Simulation summary

When cadmium silicon diphosphide (CdSiP2) (I-42d) is calculated with r2SCAN, the D_calc is 3.96 g/cm^3, the signed distance to the hull of all other phases (positive above) is -114 meV atom⁻¹ and the cohesive energy per atom is 3.42 eV per atom. When CdSiP2 (I-42d) is measured, the density is 4 g/cm³ (chalcopyrite).

When Ga8Pd16TiZr7 (Fm-3m) is calculated with r2SCAN, the D_calc is 9.38 g/cm^3, the signed distance to the hull of all other phases (positive above) is 47 meV atom⁻¹, the cohesive energy per atom is 4.88 eV per atom and the Fermi-level density of states is 0.67 per eV per atom.

We ran r2SCAN on CeLaN2 (R-3m) and found that its D_calc is 7.35 g/cm^3, its signed distance to the hull of all other phases (positive above) is -4 meV atom⁻¹, its cohesive energy per atom is 5.99 eV per atom and its Fermi-level density of states is 0.57 per eV per atom.

We ran r2SCAN on ordered Zr0.8Ti0.2N (C2/m) and found that its D_calc is 6.91 g/cm^3, its signed distance to the hull of all other phases (positive above) is 46 meV atom⁻¹, its cohesive energy per atom is 7.04 eV per atom and its Fermi-level density of states is 0.37 per eV per atom.

We ran r2SCAN+U+rVV10 on V2PdO6 (P4_2/mnm) and found that its D_calc is 5.60 g/cm^3 and its signed distance to the hull of all other phases (positive above) is 58 meV atom⁻¹.

We ran r2SCAN on PtEr (Pnma) and found that its D_calc is 14.20 g/cm^3, its signed distance to the hull of all other phases (positive above) is -92 meV atom⁻¹ and its Fermi-level density of states is 0.52 per eV per atom.

We ran r2SCAN+rVV10 on Sc6ReSb2 (P-62m) and found that its D_calc is 5.77 g/cm^3, its signed distance to the hull of all other phases (positive above) is -13 meV atom⁻¹, its cohesive energy per atom is 5.00 eV per atom and its Fermi-level density of states is 0.48 per eV per atom.

When SrPtP2O8 (C2/m) is calculated with r2SCAN+rVV10, the D_calc is 5.24 g/cm^3, the signed distance to the hull of all other phases (positive above) is 0 meV atom⁻¹ and the cohesive energy per atom is 5.41 eV per atom.

When beta-AuTi3 is calculated with r2SCAN, the D_calc is 8.58 g/cm^3, the signed distance to the hull of all other phases (positive above) is -108 meV atom⁻¹, the cohesive energy per atom is 4.73 eV per atom and the Fermi-level density of states is 0.85 per eV per atom.

We ran r2SCAN+rVV10 on SnCu2K2Te4 (Fmm2) and found that its D_calc is 5.32 g/cm^3, its signed distance to the hull of all other phases (positive above) is 22 meV atom⁻¹ and its cohesive energy per atom is 3.17 eV per atom.

When ScBi3O6 (Ia-3) is calculated with r2SCAN, the D_calc is 8.09 g/cm^3, the signed distance to the hull of all other phases (positive above) is 120 meV atom⁻¹ and the cohesive energy per atom is 4.58 eV per atom.

When Ga4SiC4 (P63mc) is calculated with r2SCAN+rVV10, the D_calc is 5.53 g/cm^3, the signed distance to the hull of all other phases (positive above) is 410 meV atom⁻¹ and the cohesive energy per atom is 4.97 eV per atom.

When Ga7AgBa2 (P-4m2) is calculated with r2SCAN, the D_calc is 6.40 g/cm^3, the signed distance to the hull of all other phases (positive above) is 7 meV atom⁻¹, the cohesive energy per atom is 3.15 eV per atom and the Fermi-level density of states is 0.34 per eV per atom.

When ScBC (P6_3/mmc) is calculated with r2SCAN, the D_calc is 4.18 g/cm^3, the signed distance to the hull of all other phases (positive above) is 48 meV atom⁻¹ and the Fermi-level density of states is 0.12 per eV per atom.

When Ti2MnO4 (I4_1/a) is calculated with r2SCAN+U, the D_calc is 4.38 g/cm^3 and the signed distance to the hull of all other phases (positive above) is -2 meV atom⁻¹. Experiment gives Ti2MnO4 (spinel, Fd-3m) a density of 4.37 g/cm³ (pycnometry).

When Al47MgSc16 (I4/mmm) is calculated with r2SCAN, the D_calc is 3.04 g/cm^3, the signed distance to the hull of all other phases (positive above) is 2 meV atom⁻¹, the cohesive energy per atom is 4.14 eV per atom and the Fermi-level density of states is 0.31 per eV per atom.